Relaxed structures from a DFT study of Si on As's site at the Ga core of the perfect 60° dislocation in GaAs (F-43m)

They can include metastable forms and reference structures, such as a clean host or a free molecule. Learned potentials proposed many of the starting structures, and made any amorphous part.

The defect in the dipole's cell (As287Ga288Si, charge +1), relaxed in r2SCAN:
576
Lattice="18.9511 -19.7375 -0.8986 22.6495 19.7375 0.508 0 0 16.0337" pbc="T T T"
As 24.842 -0.418 -0.221
As 23.021 -3.702 0.008
Ga 18.339 -2.876 -0.008
Ga 25.334 -2.86 -0.003
Ga 23.188 -6.167 0.138
As 16.096 -3.749 0.083
As 20.642 -16.86 0.213
Ga 23.022 -16.024 0.208
As 23.19 -13.557 0.238
As 25.61 -10.272 0.231
Ga 20.932 -9.451 0.223
As 20.877 -6.988 0.162
As 27.962 -6.916 0.202
Ga 16.271 -6.191 0.222
As 30.335 -3.435 0.174
Ga 16.118 -16.039 0.27
As 16.277 -13.582 0.332
Ga 25.555 -12.761 0.253
Ga 18.58 -12.741 0.269
As 18.627 -10.283 0.27
Ga 27.957 -9.431 0.27
Ga 30.305 -5.978 0.273
Ga 14.071 -9.479 0.389
As 14.013 -7.056 0.391
Ga 11.643 -3.01 0.414
As 11.135 -0.637 0.389
As 11.787 -10.288 0.518
Ga 32.857 -2.741 0.493
Ga 9.476 -6.366 0.624
As 7.163 -7.048 0.73
As 40.424 -0.436 0.667
As 33.503 -0.317 0.735
Ga 35.902 0.437 0.696
As 9.471 -3.984 0.752
As 36.46 2.864 0.843
Ga 5.171 -2.854 0.881
Ga 1.193 0.44 1.05
Ga 32.139 3.968 1.01
Ga 34.444 7.043 0.966
As 5.709 -0.438 1.076
Ga 8.134 0.336 1.072
As 8.821 2.747 1.14
As 32.13 6.357 1.071
As 29.902 3.107 1.154
Ga 27.564 7.073 1.247
Ga 29.815 10.281 1.17
Ga 11.357 3.455 1.267
As 11.315 6.004 1.252
Ga 13.653 6.925 1.329
As 13.658 9.444 1.277
As 27.523 9.495 1.264
Ga 25.332 13.589 1.343
Ga 25.457 3.74 1.416
As 18.407 6.15 1.412
As 25.313 6.187 1.363
Ga 20.714 6.978 1.408
As 20.67 9.441 1.38
Ga 16.002 10.271 1.351
Ga 22.974 10.278 1.355
As 23.029 12.737 1.383
As 16.064 12.759 1.356
Ga 18.422 13.556 1.398
As 25.505 16.042 1.424
As 14.444 -0.537 1.546
As 16.254 2.835 1.466
As 23.216 2.858 1.515
Ga 18.56 3.684 1.497
As 18.62 16.021 1.46
Ga 20.992 16.862 1.467
Ga 16.678 0.388 1.669
Ga 23.632 0.415 1.73
As 21.366 -0.438 1.753
As 28.267 -0.363 1.78
As 19.52 -3.712 2.02
Ga 21.803 -2.88 1.98
As 26.612 -3.653 2.055
Ga 14.931 -2.921 2.068
Ga 28.964 -2.762 2.115
Ga 30.262 0.891 2.066
Ga 19.533 -16.023 2.224
Ga 22.041 -12.732 2.242
As 22.096 -10.266 2.23
Ga 24.428 -9.449 2.224
As 17.423 -7.01 2.228
As 24.394 -6.973 2.159
Ga 19.704 -6.169 2.157
Ga 26.723 -6.13 2.182
As 17.198 -16.885 2.263
As 19.711 -13.564 2.267
Ga 15.181 -12.73 2.348
As 29.12 -10.316 2.294
Ga 17.486 -9.459 2.278
As 31.478 -6.889 2.307
As 15.201 -10.294 2.379
Ga 12.872 -6.261 2.412
As 12.746 -3.848 2.399
Ga 10.64 -9.52 2.544
Ga 33.853 -6.121 2.455
As 34.013 -3.636 2.503
As 10.615 -7.121 2.602
Ga 36.446 -2.865 2.57
As 36.969 -0.432 2.69
Ga 39.347 0.417 2.68
Ga 6.075 -6.206 2.757
Ga 8.461 -3.089 2.796
Ga 32.566 0.72 2.782
As 6.16 -3.775 2.861
Ga 35.457 3.786 2.862
As 2.27 -0.414 3.049
As 33.168 3.079 2.986
As 35.54 6.21 2.95
As 9.049 -0.723 3.099
Ga 4.648 0.438 3.078
As 5.202 2.865 3.11
Ga 7.652 3.625 3.139
Ga 30.996 7.115 3.097
Ga 28.767 3.9 3.174
As 7.76 6.115 3.163
As 28.717 6.309 3.237
Ga 10.14 6.894 3.235
As 30.965 9.517 3.153
As 12.668 2.708 3.31
Ga 12.49 10.321 3.26
Ga 26.394 10.304 3.284
As 26.427 12.742 3.333
Ga 13.143 0.241 3.427
As 26.601 2.907 3.432
Ga 14.99 3.637 3.426
As 14.88 6.122 3.357
As 21.883 6.156 3.42
Ga 17.208 6.964 3.402
Ga 24.164 7.004 3.37
As 17.181 9.442 3.365
As 24.113 9.455 3.354
Ga 19.509 10.261 3.383
As 19.573 12.729 3.4
Ga 21.9 13.563 3.396
Ga 24.432 16.89 3.442
As 19.769 2.856 3.528
Ga 22.048 3.698 3.502
As 22.098 16.023 3.463
As 17.898 -0.443 3.72
Ga 20.164 0.408 3.716
Ga 27.058 0.488 3.73
As 24.828 -0.433 3.782
As 23.02 -3.705 4.017
Ga 18.339 -2.877 4.001
Ga 25.334 -2.87 4.016
Ga 23.188 -6.169 4.147
As 16.096 -3.75 4.091
As 20.643 -16.86 4.222
Ga 23.023 -16.023 4.217
As 23.191 -13.557 4.247
As 25.61 -10.272 4.239
Ga 20.932 -9.451 4.231
As 20.878 -6.989 4.17
As 27.962 -6.919 4.213
Ga 16.27 -6.191 4.231
As 30.342 -3.44 4.198
Ga 16.116 -16.039 4.277
As 16.276 -13.583 4.34
Ga 25.556 -12.762 4.261
Ga 18.58 -12.741 4.276
As 18.626 -10.284 4.278
Ga 27.958 -9.436 4.279
Ga 30.306 -5.992 4.281
Ga 14.07 -9.48 4.397
As 14.012 -7.057 4.399
Ga 11.643 -3.01 4.423
As 11.135 -0.637 4.398
As 11.786 -10.29 4.526
Ga 32.875 -2.745 4.503
Ga 9.476 -6.367 4.633
As 7.163 -7.049 4.739
As 40.426 -0.436 4.676
As 33.498 -0.321 4.749
Ga 35.905 0.438 4.704
As 9.47 -3.985 4.76
Ga 5.171 -2.853 4.889
As 36.456 2.864 4.85
Ga 32.139 3.964 5.021
Ga 34.443 7.041 4.974
As 5.709 -0.438 5.085
Ga 8.135 0.336 5.08
Ga 1.195 0.44 5.059
As 8.821 2.747 5.149
As 32.13 6.354 5.078
As 29.901 3.109 5.167
Ga 29.815 10.28 5.178
Ga 11.357 3.455 5.275
As 11.315 6.004 5.26
Ga 13.653 6.923 5.338
Ga 27.564 7.072 5.258
As 13.659 9.443 5.285
As 27.523 9.494 5.273
Ga 25.458 3.734 5.433
As 18.406 6.15 5.421
As 25.315 6.182 5.37
Ga 20.714 6.978 5.418
As 20.67 9.442 5.389
Ga 16.003 10.27 5.359
Ga 22.974 10.279 5.365
As 23.029 12.738 5.393
As 16.065 12.758 5.364
Ga 18.423 13.555 5.407
Ga 25.332 13.589 5.352
As 25.505 16.042 5.433
As 16.254 2.834 5.474
As 23.217 2.855 5.523
Ga 18.56 3.684 5.507
As 18.622 16.021 5.468
Ga 20.993 16.862 5.476
As 14.443 -0.538 5.554
Ga 16.676 0.388 5.677
Ga 23.631 0.413 5.746
As 21.366 -0.439 5.76
As 28.275 -0.363 5.789
As 19.52 -3.713 6.028
Ga 21.803 -2.881 5.991
As 26.609 -3.656 6.07
Ga 14.931 -2.922 6.076
Ga 28.959 -2.773 6.132
Ga 30.265 0.9 6.089
Ga 19.532 -16.024 6.232
As 22.096 -10.266 6.239
Ga 24.428 -9.45 6.233
As 17.423 -7.011 6.236
As 24.393 -6.974 6.168
Ga 19.704 -6.169 6.165
Ga 26.724 -6.135 6.194
As 17.196 -16.885 6.271
As 19.71 -13.564 6.275
Ga 22.041 -12.732 6.251
As 29.12 -10.318 6.303
Ga 17.486 -9.459 6.286
As 31.479 -6.891 6.317
Ga 15.18 -12.731 6.357
As 15.201 -10.295 6.387
Ga 12.872 -6.262 6.42
As 12.745 -3.849 6.407
Ga 33.855 -6.125 6.464
As 34.017 -3.64 6.516
Ga 10.64 -9.522 6.552
As 10.614 -7.122 6.61
Ga 36.449 -2.866 6.579
As 36.967 -0.433 6.698
Ga 39.346 0.417 6.688
Ga 6.074 -6.206 6.766
Ga 8.461 -3.089 6.805
Ga 32.569 0.723 6.799
As 6.16 -3.775 6.87
Ga 35.458 3.786 6.873
As 33.169 3.081 6.997
As 35.539 6.209 6.959
As 9.048 -0.724 7.108
As 2.27 -0.414 7.058
Ga 4.648 0.438 7.087
As 5.203 2.865 7.118
Ga 7.652 3.624 7.147
Ga 30.997 7.112 7.106
Ga 28.766 3.899 7.193
As 7.76 6.115 7.172
As 28.717 6.308 7.246
Ga 10.14 6.893 7.244
As 30.965 9.514 7.161
As 12.668 2.708 7.319
Ga 12.491 10.318 7.268
Ga 26.394 10.303 7.293
As 26.427 12.741 7.341
Ga 13.144 0.24 7.436
As 26.602 2.904 7.447
Ga 14.99 3.636 7.435
As 14.88 6.12 7.365
As 21.884 6.155 7.428
Ga 17.208 6.964 7.411
Ga 24.166 6.999 7.379
As 17.181 9.442 7.373
As 24.113 9.452 7.362
Ga 19.509 10.261 7.392
As 19.573 12.728 7.41
Ga 21.9 13.564 7.405
As 19.77 2.855 7.536
Ga 22.051 3.697 7.514
As 22.098 16.024 7.472
Ga 24.432 16.89 7.451
As 17.897 -0.443 7.727
Ga 20.164 0.407 7.725
Ga 27.058 0.484 7.75
As 24.826 -0.434 7.792
As 23.019 -3.706 8.027
Ga 18.338 -2.877 8.009
Ga 25.333 -2.87 8.035
As 16.096 -3.75 8.099
As 20.642 -16.86 8.23
Ga 23.022 -16.024 8.225
As 25.61 -10.272 8.248
Ga 20.932 -9.451 8.24
As 20.877 -6.989 8.178
As 27.961 -6.92 8.224
Ga 16.27 -6.192 8.239
Ga 23.188 -6.17 8.157
As 30.34 -3.441 8.208
Ga 16.117 -16.039 8.286
As 16.276 -13.583 8.349
As 23.19 -13.557 8.255
Ga 25.555 -12.762 8.27
Ga 18.58 -12.742 8.285
As 18.626 -10.284 8.286
Ga 27.958 -9.437 8.288
Ga 30.306 -5.994 8.291
Ga 14.07 -9.481 8.405
As 14.012 -7.057 8.408
Ga 11.643 -3.011 8.431
As 11.135 -0.638 8.406
As 11.786 -10.29 8.534
Ga 32.875 -2.745 8.514
Ga 9.476 -6.367 8.641
As 7.163 -7.049 8.746
As 40.424 -0.436 8.685
Ga 35.904 0.437 8.714
As 9.47 -3.985 8.768
As 33.498 -0.321 8.762
Ga 5.171 -2.854 8.898
As 36.457 2.863 8.859
Ga 32.136 3.962 9.034
Ga 34.443 7.04 8.984
As 5.709 -0.438 9.093
Ga 8.134 0.336 9.089
Ga 1.193 0.44 9.067
As 32.13 6.352 9.088
As 8.82 2.746 9.157
As 29.9 3.105 9.183
Ga 29.815 10.28 9.186
Ga 11.356 3.454 9.284
As 11.315 6.003 9.269
Ga 13.653 6.922 9.345
Ga 27.565 7.069 9.27
As 13.659 9.44 9.293
As 27.523 9.492 9.281
As 18.407 6.149 9.429
As 25.316 6.177 9.38
Ga 20.714 6.977 9.427
As 20.67 9.441 9.397
Ga 16.003 10.269 9.368
Ga 22.974 10.278 9.372
As 23.029 12.737 9.4
As 16.065 12.757 9.374
Ga 18.423 13.555 9.416
Ga 25.332 13.588 9.36
As 25.505 16.042 9.442
As 16.255 2.834 9.483
As 23.219 2.854 9.533
Ga 18.561 3.683 9.515
Ga 25.466 3.727 9.458
As 18.621 16.021 9.479
Ga 20.993 16.862 9.485
As 14.444 -0.537 9.562
Ga 16.678 0.388 9.686
As 21.364 -0.439 9.767
As 28.258 -0.362 9.801
Ga 23.631 0.411 9.762
As 19.518 -3.713 10.035
Ga 21.801 -2.88 10.001
As 26.61 -3.654 10.084
Ga 14.931 -2.921 10.085
Ga 28.962 -2.766 10.145
Ga 30.255 0.887 10.095
Ga 19.531 -16.024 10.24
As 22.096 -10.267 10.247
Ga 24.428 -9.45 10.242
As 17.422 -7.01 10.244
As 24.393 -6.975 10.178
Ga 19.703 -6.169 10.174
Ga 26.722 -6.132 10.205
As 17.196 -16.886 10.279
As 19.71 -13.564 10.283
Ga 22.041 -12.733 10.259
As 29.12 -10.318 10.312
Ga 17.486 -9.459 10.294
As 31.479 -6.895 10.325
Ga 15.181 -12.731 10.366
As 15.201 -10.294 10.395
Ga 12.872 -6.261 10.428
As 12.745 -3.848 10.416
Ga 33.853 -6.124 10.472
As 34.013 -3.639 10.528
Ga 10.64 -9.521 10.56
As 10.615 -7.122 10.618
Ga 36.444 -2.865 10.588
As 36.964 -0.432 10.71
Ga 39.343 0.417 10.697
Ga 6.075 -6.207 10.774
Ga 8.461 -3.089 10.813
Ga 32.558 0.721 10.812
As 6.16 -3.775 10.878
Ga 35.458 3.785 10.882
As 33.169 3.08 11.008
As 35.54 6.209 10.967
As 9.048 -0.724 11.116
As 2.27 -0.414 11.066
Ga 4.647 0.438 11.095
As 5.202 2.865 11.127
Ga 30.995 7.112 11.114
Ga 7.651 3.624 11.155
Ga 28.767 3.888 11.219
As 7.76 6.114 11.18
As 30.965 9.515 11.169
As 12.668 2.708 11.327
As 28.717 6.301 11.256
Ga 10.14 6.893 11.252
Ga 12.491 10.317 11.275
Ga 26.395 10.303 11.3
As 26.427 12.741 11.349
Ga 13.144 0.241 11.445
Ga 14.99 3.637 11.443
As 14.88 6.121 11.375
As 21.885 6.154 11.436
Ga 17.208 6.964 11.419
Ga 24.166 7.001 11.386
As 17.18 9.441 11.382
As 24.113 9.453 11.369
Ga 19.509 10.261 11.4
As 19.572 12.728 11.418
Ga 21.9 13.563 11.413
As 19.771 2.855 11.545
As 26.608 2.873 11.456
Ga 22.052 3.695 11.522
As 22.098 16.023 11.481
Ga 24.432 16.89 11.459
As 17.9 -0.442 11.737
Ga 20.168 0.407 11.734
As 24.838 -0.424 11.789
Ga 27.104 0.449 11.843
As 23.017 -3.705 12.033
Ga 18.339 -2.876 12.017
Ga 25.329 -2.863 12.048
As 16.096 -3.748 12.108
As 20.642 -16.861 12.238
Ga 23.022 -16.024 12.233
Ga 20.931 -9.452 12.248
As 20.876 -6.989 12.186
As 27.96 -6.92 12.233
Ga 16.272 -6.19 12.247
Ga 23.186 -6.169 12.166
As 30.333 -3.452 12.226
Ga 16.115 -16.04 12.294
As 23.19 -13.558 12.264
Ga 25.555 -12.762 12.278
Ga 18.579 -12.742 12.293
As 18.626 -10.284 12.295
As 25.609 -10.273 12.257
Ga 27.956 -9.434 12.296
Ga 30.305 -5.989 12.295
As 16.276 -13.583 12.357
Ga 14.073 -9.477 12.413
As 14.014 -7.054 12.416
Ga 11.644 -3.01 12.439
As 11.135 -0.637 12.414
As 11.789 -10.285 12.543
Ga 32.856 -2.742 12.52
Ga 9.476 -6.367 12.649
As 40.424 -0.436 12.692
Ga 35.89 0.435 12.723
As 7.163 -7.049 12.755
As 9.471 -3.985 12.777
As 33.485 -0.318 12.78
Ga 5.171 -2.854 12.906
As 36.456 2.862 12.869
Ga 32.147 3.977 13.044
Ga 34.449 7.047 12.992
As 5.709 -0.438 13.101
Ga 8.134 0.336 13.097
Ga 1.193 0.44 13.075
As 32.136 6.364 13.096
As 8.82 2.747 13.166
As 29.925 3.103 13.194
Ga 29.815 10.28 13.195
Ga 11.357 3.455 13.293
As 11.315 6.004 13.278
Ga 27.565 7.071 13.275
As 13.658 9.443 13.303
As 27.523 9.493 13.289
Ga 25.468 3.73 13.446
As 18.407 6.15 13.438
As 25.316 6.18 13.385
Ga 13.652 6.924 13.355
Ga 20.715 6.977 13.434
As 20.67 9.441 13.405
Ga 16.002 10.27 13.377
Ga 22.974 10.278 13.38
As 23.029 12.737 13.409
As 16.064 12.758 13.382
Ga 18.422 13.555 13.424
Ga 25.332 13.589 13.369
As 25.505 16.042 13.45
As 16.254 2.835 13.491
As 23.222 2.853 13.539
Ga 18.561 3.683 13.523
As 18.62 16.021 13.487
Ga 20.992 16.862 13.493
As 14.445 -0.537 13.571
Ga 16.679 0.388 13.694
As 21.371 -0.436 13.778
Si 28.303 -0.358 13.804
Ga 23.643 0.406 13.76
As 19.52 -3.711 14.045
Ga 21.803 -2.879 14.008
As 26.617 -3.659 14.082
Ga 14.931 -2.921 14.094
Ga 28.946 -2.669 14.132
Ga 30.248 0.866 14.096
Ga 19.531 -16.025 14.249
As 24.388 -6.98 14.185
Ga 19.705 -6.167 14.182
Ga 26.713 -6.128 14.209
As 17.196 -16.886 14.288
As 19.709 -13.565 14.292
Ga 22.039 -12.734 14.268
As 22.093 -10.269 14.256
As 29.12 -10.316 14.32
Ga 17.489 -9.456 14.303
Ga 24.424 -9.453 14.25
As 17.424 -7.008 14.253
As 31.476 -6.888 14.334
Ga 15.185 -12.725 14.374
As 15.204 -10.29 14.404
Ga 12.873 -6.261 14.437
As 12.746 -3.848 14.425
Ga 33.852 -6.121 14.481
As 34.01 -3.636 14.531
Ga 10.641 -9.52 14.569
As 10.615 -7.121 14.627
Ga 36.442 -2.865 14.595
As 36.965 -0.432 14.714
Ga 39.343 0.416 14.704
Ga 6.075 -6.206 14.782
Ga 8.461 -3.089 14.821
Ga 32.536 0.751 14.828
As 6.16 -3.775 14.886
Ga 35.467 3.797 14.891
As 33.185 3.095 15.016
As 35.546 6.218 14.976
As 9.048 -0.723 15.124
As 2.27 -0.414 15.074
Ga 4.647 0.438 15.103
As 5.202 2.865 15.135
Ga 30.995 7.114 15.122
Ga 7.651 3.625 15.164
Ga 28.759 3.893 15.196
As 7.76 6.115 15.188
As 30.965 9.516 15.178
As 12.668 2.708 15.336
As 28.717 6.305 15.263
Ga 10.14 6.895 15.26
Ga 12.49 10.323 15.286
Ga 26.394 10.304 15.308
As 14.88 6.122 15.383
As 21.885 6.155 15.444
Ga 17.208 6.964 15.427
Ga 24.166 7.001 15.391
As 17.18 9.442 15.39
As 24.113 9.453 15.377
Ga 19.509 10.261 15.409
As 19.572 12.729 15.426
As 26.427 12.741 15.357
Ga 21.9 13.563 15.421
Ga 13.144 0.241 15.453
As 26.595 2.899 15.463
Ga 14.99 3.637 15.452
Ga 22.052 3.696 15.524
As 22.098 16.023 15.489
Ga 24.431 16.89 15.468
As 19.771 2.856 15.553
As 17.9 -0.442 15.745
Ga 20.168 0.408 15.74
Ga 27.098 0.467 15.686
